DFT results

amorphous indium gallium oxide with an atomic In:Ga ratio of 1:5, Ga atom (bonded to 4 O; 3.18 Å from the defect) at an O vacancy holding two H (charge 0; as two H on metals; the missing O was bonded to 3 Ga; nearest metals Ga at 1.9 Å, Ga at 2.0 Å, Ga at 2.1 Å, Ga at 3.7 Å and Ga at 3.9 Å) by r²SCAN (remark: not checked against measurements; a learned potential made the glass; with the core hole its sign may differ) → ΔEB(Ga 1s, initial state) with respect to the pristine-film Ga average 0.65 eV, initial-state chemical shift of the Ga 1s XPS binding energy from the same atom's defect-free value 0.09 eV